| Formula | Space group | Theory | Reflectance at 450 nm [%] | Reflectance at 550 nm [%] | Reflectance at 633 nm [%] | Reflectance at 650 nm [%] |
|---|---|---|---|---|---|---|
| DyNi4Cd | F-43m | r²SCAN | 45 | 61 | 67 | 67 |